First-principles data

We ran DFT (PBE) on CuNbO3 (R-3) (remark: doubtful: it includes the strain energy of another functional's geometry) and found that its total energy with respect to the R-3c structure is 9.65 meV per atom.

We ran DFT (PBE) on O3Sc2 (P-3m1) (remark: doubtful: it includes the strain energy of another functional's geometry) and found that its total energy with respect to the R-3c structure is 93.51 meV per atom.

We ran DFT (PBE) on A-type Y2O3 (P-3m1) and found that its total energy with respect to the R-3c structure is 19.74 meV per atom.

We ran DFT (PBEsol) on AgLaO3 (Pm-3m) and found that its total energy with respect to the R-3c structure is 176.2 meV per atom.

When ferroelectric LiNbO3 (started as R3c) is calculated with RPBE (remark: doubtful: it includes the strain energy of another functional's geometry), the total energy with respect to the R-3c structure is -29.92 meV per atom.

When YScO3 (Imma) is calculated with WC (remark: doubtful: it includes the strain energy of another functional's geometry), the total energy with respect to the R-3c structure is -29.04 meV per atom.

When BiLiO3 (C2/m) is calculated with DFT (PBEsol), the total energy with respect to the R-3c structure is 25.02 meV per atom.

When MoNaO3 (R-3c) (started as R3c) is calculated with PET-MAD-S 1.6 (machine-learned potential), the total energy with respect to the R-3c structure is 0.00 meV per atom.

When ilmenite-type BiNaO3 is calculated with DFT-LDA, the total energy with respect to the R-3c structure is -66.11 meV per atom.

We ran PBEsol+D3(BJ)-ATM on AlO3Y (I4/mcm) and found that its total energy with respect to the R-3c structure is 18.22 meV per atom.

We ran SevenNet-l3i5 (machine-learned potential) on O3TiY (P63/mmc) and found that its total energy with respect to the R-3c structure is -43.33 meV per atom.

When AlLaO3 (I4/mcm) is calculated with MACE-MPA-0 (machine-learned potential), the total energy with respect to the R-3c structure is 1.00 meV per atom.